DFT results

crystal & symmetry & functional & formation energy [eV per atom] \\
\hline
NaGaBr$_{3}$ & C2/m, no. 12 & r²SCAN & -1.4 \\